GW (G₀W₀@HSE06) predicts that rhombohedral NbKO3 (space group R3m) ((11-20) biaxial strain, ε = +1%) has a calculated band-gap energy of 4.2 eV.

DFT (PBEsol) gives AgTi2As3 (space group P-4m2) a lowest zone-center optical phonon frequency (negative if imaginary) of 65.08 1/cm.

DFT (PBEsol) predicts that rhombohedral Bi2AuK5 (space group R-3m) (remark: doubtful) has a hole effective mass (harmonic mean over directions) of 0.672 m_e.

DFT (PBEsol) predicts that tetragonal NiTiLaAs2 (space group I-4m2) has a bulk modulus B0 of 99 GPa.

hybrid DFT (HSE06) predicts that monoclinic CuCdCa4O6 (space group C2/m) (remark: doubtful) has a conduction-band effective mass of 0.75 m_e.

HSE06+D3(BJ) gives trigonal SnHf2S2Se4 (space group P3m1) (-1% axial strain in the [11-20] direction) a lowest zone-center optical phonon frequency (negative if imaginary) of 22.41 1/cm.

MACE-MPA-0 (machine-learned potential) gives tetragonal Ti4Sr3BaO12 (space group P4/mmm) a mean atomic volume of 12 A^3/atom.

PET-OMat-S (machine-learned potential) predicts that tetragonal Zn2MgO3 (space group I-4m2) (at a pressure of 8 GPa) has a mean atomic volume of 12 A^3/atom.

hybrid DFT (HSE06) predicts that monoclinic Zn2TiSi (space group C2/m) has a calculated band-gap energy of 0.0 eV.

hybrid DFT (HSE06) gives trigonal GaTaMnC (space group P-3m1) (remark: doubtful) a formation energy per atom of -0.3 eV per atom.

DFT (PBEsol) predicts that rhombohedral Al5InAs6 (space group R3) has an elastic Debye temperature θD of 341.7 K.

DFT (r2SCAN) predicts that monoclinic YLaCa4N4 (space group P2/m) has a theoretical density of 3.486 g/cm^3, a mean nearest-neighbour distance of 2.433 Å, a length of lattice vector a of 6.254 Å, a length of lattice vector b of 3.596 Å, a c lattice constant of 9.633 Å and a cell angle beta (conventional cell) of 102.4 deg.

HSE06+D3 gives tetragonal ordered Mo0.5W0.5S3 (space group P4cc) a frequency of the highest optical mode at Γ in the computed cell of 592.9 1/cm.

HISS predicts that cubic InY3O (space group Pm-3m) has a bulk modulus B0 of 88 GPa.

TASK predicts that hexagonal Tl3BO3 (space group P63/m) has a calculated smallest valence-to-conduction band gap at the same k-point of 2.741 eV.

DFT (r2SCAN) gives monoclinic Ga2BAlN3Sb (space group Pm) a formation energy per atom of -0.4 eV per atom.